Relaxed structures from a DFT study of tricarbonyl(2,3-dimethylbutadiene)ruthenium adsorbed on β-Si3N4(0001) with 6.0 F and 6.0 NH per nm²

They can include metastable forms and reference structures, such as a clean host or a free molecule. Learned potentials proposed many of the starting structures, and made any amorphous part.

A slab (C9F9H37N60O3RuSi45), relaxed in r2SCAN+rVV10 with the first 60 atoms held:
164
Lattice="13.1581 0 0 -6.5791 11.3953 0 0 0 29" pbc="T T F"
H 10.907 0.976 5
H 6.859 1.361 5
H 1.971 1.461 5
H 4.328 4.775 5
H 0.28 5.159 5
H 8.55 5.26 5
H -2.251 8.573 5
H 6.859 8.957 5
H 1.971 9.058 5
H 4.546 1.866 5.36
H -0.657 2.727 5.36
H 9.268 3.005 5.359
H -2.033 5.664 5.36
H 5.922 6.525 5.36
H 2.689 6.803 5.359
H 4.546 9.463 5.36
H -0.657 10.323 5.36
H -3.89 10.602 5.359
N 8.772 0 6.197
Si 10.487 0.212 6.197
Si 7.731 1.379 6.197
Si 1.52 2.207 6.197
N -0.203 2.392 6.197
N 4.609 2.426 6.197
N 8.752 2.779 6.197
N 2.193 3.798 6.197
Si 3.908 4.011 6.197
Si 1.152 5.177 6.197
Si 8.099 6.006 6.197
N -1.97 6.225 6.197
N 6.376 6.191 6.197
N 2.173 6.577 6.197
N -4.386 7.597 6.197
Si -2.672 7.809 6.197
Si 7.731 8.975 6.197
Si 1.52 9.804 6.197
N -0.203 9.989 6.197
N 4.609 10.023 6.197
N -4.406 10.375 6.197
N 4.386 0 7.649
N 10.985 1.02 7.649
N 1.97 1.372 7.649
N 6.782 1.406 7.649
Si 5.059 1.591 7.649
Si -1.152 2.42 7.649
Si 9.251 3.586 7.649
N -2.193 3.799 7.649
N 4.406 4.818 7.649
N 0.203 5.205 7.649
N 8.549 5.171 7.649
Si -1.52 5.389 7.649
Si 5.427 6.218 7.649
Si 2.672 7.384 7.649
N 4.386 7.597 7.649
N -2.173 8.617 7.649
N 1.97 8.969 7.649
N 6.782 9.003 7.649
Si 5.059 9.188 7.649
Si -1.152 10.017 7.649
Si -3.908 11.183 7.649
N 8.772 0 9.106
Si 10.489 0.202 9.09
Si 7.739 1.386 9.091
Si 1.508 2.211 9.093
N -0.219 2.387 9.104
N 4.62 2.416 9.105
N 8.754 2.794 9.103
N 2.192 3.798 9.104
Si 3.908 4 9.092
Si 1.158 5.184 9.093
Si 8.09 6.009 9.093
N -1.958 6.214 9.105
N 6.361 6.185 9.104
N 2.175 6.593 9.103
N -4.385 7.597 9.104
Si -2.668 7.798 9.093
Si 7.74 8.982 9.092
Si 1.509 9.808 9.092
N -0.219 9.983 9.105
N 4.621 10.012 9.104
N -4.403 10.392 9.105
N 10.952 1.027 10.532
N 1.989 1.398 10.54
N 6.793 1.372 10.535
N 4.367 4.829 10.533
N 0.213 5.175 10.538
N 8.574 5.196 10.536
N -2.207 8.622 10.54
N 1.996 8.995 10.536
N 6.794 8.967 10.536
Si 5.076 1.591 10.574
Si -1.162 2.408 10.571
Si 9.243 3.602 10.57
Si -1.504 5.387 10.573
Si 5.417 6.202 10.57
Si 2.667 7.399 10.568
Si 5.078 9.182 10.568
Si -1.164 10.002 10.571
Si -3.916 11.2 10.573
N 4.386 0.001 10.676
N 10.963 3.797 10.669
N 4.387 7.595 10.669
N -0.146 2.366 11.949
N 4.617 2.508 11.947
N 8.689 2.741 11.945
N 6.437 6.146 11.945
N 2.111 6.546 11.944
N -0.14 9.948 11.945
N 4.611 10.091 11.942
N -4.472 10.34 11.946
Si 10.469 0.226 11.972
Si 7.729 1.349 11.977
Si 1.54 2.222 11.984
Si 3.882 4.034 11.98
Si 1.148 5.154 11.983
Si 8.124 6.014 11.982
N -1.972 6.29 11.951
Si -2.693 7.821 11.984
Si 7.727 8.946 11.982
Si 1.546 9.813 11.979
N 2.191 3.8 12.132
N 8.771 7.595 12.134
N 2.197 11.393 12.14
H 4.663 1.997 12.819
H -0.608 2.674 12.798
H 9.179 2.989 12.797
H -1.971 5.749 12.809
H 5.965 6.336 12.82
H 2.568 6.815 12.806
H 4.646 9.57 12.81
H -0.608 10.188 12.811
H -4.031 10.624 12.812
F 10.94 1.065 13.239
F 6.755 1.303 13.241
F 4.327 4.896 13.244
F 2.042 1.401 13.256
F 0.2 5.142 13.261
F 8.623 5.201 13.258
F -2.235 8.668 13.256
F 6.768 8.928 13.257
F 2.039 9.002 13.264
O 10.997 3.67 14.392
O 6.518 3.709 14.904
H 3.116 10.891 14.982
H 1.067 11.082 15.102
C 10.235 3.286 15.165
C 7.461 3.349 15.444
H 11.252 0.057 15.607
C 3.689 11.081 15.888
H 6.285 0.411 15.965
C 0.662 11.297 16.089
H 3.83 10.124 16.402
Ru 8.964 2.759 16.48
H 0.467 10.343 16.589
C 9.586 0.636 16.824
C 8.169 0.723 16.932
H 11.41 1.57 17.472
C 9.128 4.305 17.584
C 10.344 1.523 17.666
C 7.662 1.672 17.885
H 6.592 1.848 17.866
O 9.228 5.197 18.294
H 10.083 1.63 18.712
H 8.1 1.731 18.873

A slab (C9F9H37N60O3RuSi45), relaxed in r2SCAN+rVV10 with the first 60 atoms held:
164
Lattice="13.1581 0 0 -6.5791 11.3953 0 0 0 29" pbc="T T F"
H 10.907 0.976 5
H 6.859 1.361 5
H 1.971 1.461 5
H 4.328 4.775 5
H 0.28 5.159 5
H 8.55 5.26 5
H -2.251 8.573 5
H 6.859 8.957 5
H 1.971 9.058 5
H 4.546 1.866 5.36
H -0.657 2.727 5.36
H 9.268 3.005 5.359
H -2.033 5.664 5.36
H 5.922 6.525 5.36
H 2.689 6.803 5.359
H 4.546 9.463 5.36
H -0.657 10.323 5.36
H -3.89 10.602 5.359
N 8.772 0 6.197
Si 10.487 0.212 6.197
Si 7.731 1.379 6.197
Si 1.52 2.207 6.197
N -0.203 2.392 6.197
N 4.609 2.426 6.197
N 8.752 2.779 6.197
N 2.193 3.798 6.197
Si 3.908 4.011 6.197
Si 1.152 5.177 6.197
Si 8.099 6.006 6.197
N -1.97 6.225 6.197
N 6.376 6.191 6.197
N 2.173 6.577 6.197
N -4.386 7.597 6.197
Si -2.672 7.809 6.197
Si 7.731 8.975 6.197
Si 1.52 9.804 6.197
N -0.203 9.989 6.197
N 4.609 10.023 6.197
N -4.406 10.375 6.197
N 4.386 0 7.649
N 10.985 1.02 7.649
N 1.97 1.372 7.649
N 6.782 1.406 7.649
Si 5.059 1.591 7.649
Si -1.152 2.42 7.649
Si 9.251 3.586 7.649
N -2.193 3.799 7.649
N 4.406 4.818 7.649
N 0.203 5.205 7.649
N 8.549 5.171 7.649
Si -1.52 5.389 7.649
Si 5.427 6.218 7.649
Si 2.672 7.384 7.649
N 4.386 7.597 7.649
N -2.173 8.617 7.649
N 1.97 8.969 7.649
N 6.782 9.003 7.649
Si 5.059 9.188 7.649
Si -1.152 10.017 7.649
Si -3.908 11.183 7.649
N 8.771 0 9.102
Si 10.488 0.202 9.092
Si 7.738 1.386 9.093
Si 1.51 2.21 9.093
N -0.218 2.389 9.104
N 4.621 2.415 9.104
N 8.755 2.795 9.104
N 2.193 3.799 9.105
Si 3.91 3.999 9.094
Si 1.16 5.184 9.093
Si 8.088 6.01 9.092
N -1.958 6.215 9.103
N 6.36 6.185 9.105
N 2.177 6.592 9.104
N -4.387 7.598 9.104
Si -2.67 7.799 9.089
Si 7.739 8.984 9.093
Si 1.509 9.808 9.092
N -0.218 9.984 9.103
N 4.62 10.012 9.105
N -4.404 10.392 9.104
N 10.95 1.03 10.534
N 1.993 1.398 10.538
N 6.792 1.377 10.538
N 4.374 4.821 10.54
N 0.215 5.175 10.538
N 8.573 5.198 10.536
N -2.206 8.624 10.531
N 1.992 8.994 10.536
N 6.794 8.973 10.539
Si 5.075 1.588 10.573
Si -1.163 2.407 10.569
Si 9.245 3.603 10.57
Si -1.502 5.388 10.57
Si 5.416 6.202 10.572
Si 2.665 7.401 10.57
Si 5.077 9.187 10.573
Si -1.162 10.004 10.569
Si -3.913 11.199 10.572
N 4.386 -0.001 10.668
N -2.193 3.801 10.671
N 4.387 7.596 10.676
N -0.144 2.36 11.943
N 8.691 2.748 11.945
N 6.437 6.148 11.947
N -1.967 6.3 11.945
N 2.111 6.543 11.948
N -0.142 9.952 11.944
N 4.611 10.099 11.946
Si 10.463 0.233 11.98
Si 7.729 1.356 11.981
Si 1.542 2.216 11.983
N 4.605 2.489 11.952
Si 3.886 4.02 11.984
Si 1.15 5.148 11.982
Si 8.124 6.016 11.981
Si -2.698 7.827 11.971
Si 7.73 8.953 11.984
Si 1.544 9.82 11.977
N -4.461 10.341 11.95
N 8.771 0.003 12.122
N 2.193 3.797 12.136
N 8.77 7.597 12.133
H 4.578 1.939 12.804
H -0.614 2.573 12.813
H 9.138 3.023 12.811
H -1.97 5.766 12.806
H 5.972 6.391 12.813
H 2.597 6.793 12.8
H 4.641 9.58 12.815
H -0.608 10.238 12.798
H -3.982 10.604 12.805
F 10.928 1.08 13.246
F -2.241 8.676 13.238
F 6.779 1.338 13.26
F 2.027 1.401 13.261
F 4.34 4.872 13.256
F 0.195 5.136 13.262
F 8.629 5.202 13.256
F 6.769 8.924 13.257
F 2.046 9.004 13.255
O -2.138 11.267 14.399
H -0.499 7.345 14.777
H 1.548 7.576 15.233
C -1.419 10.898 15.221
O 8.845 0.216 15.355
H -2.136 7.453 15.434
C -1.093 7.269 15.687
C 1.299 11.17 15.783
H -1.012 6.24 16.051
C 1.831 7.78 16.264
H 2.727 8.4 16.261
Ru -0.237 10.4 16.627
H 2.09 6.828 16.739
C -0.644 8.206 16.767
C 0.733 8.436 17.044
H -2.623 8.884 17.263
C -1.585 8.937 17.572
C 5.909 0.449 17.798
C 1.025 9.361 18.105
H 2.064 9.651 18.219
O 5.653 1.278 18.544
H -1.449 8.995 18.645
H 0.479 9.304 19.038
